DFT results

- CaCo₄O₈ (C2/m): r²SCAN+U formation energy -1.4 eV per atom
- (CH₃N₂S)(SCN) (P1): r²SCAN+D4 formation energy 0.1 eV per atom
- Ti₂NbB₆ (P6/mmm), no spin: DFT-r2SCAN formation energy -1.0 eV per atom
- Na₆PdI₈ (I4/mmm): r²SCAN+rVV10 formation energy -1.2 eV per atom
- Cu₂MgO₄ (C2/c): DFT-r2SCAN formation energy -1.3 eV per atom
- B₁₁C₅₈N₁₁ (Pm): r²SCAN+rVV10 formation energy -0.4 eV per atom
- Fe₈Ge (R3̄): DFT-r2SCAN formation energy -0.1 eV per atom
- CsFeSnSe₃ (Fmmm): r²SCAN+rVV10 formation energy -0.8 eV per atom
- Zr₂OCl (P3̄m1): r²SCAN+rVV10 formation energy -2.1 eV per atom
- CuMnF6 (I4/mmm): DFT-r2SCAN formation energy -2.3 eV per atom
- Lu2TeO6 (P312): DFT-HSE06 formation energy -2.5 eV per atom
- GdMg₄Au₄ (I4/mmm): DFT-r2SCAN formation energy -0.6 eV per atom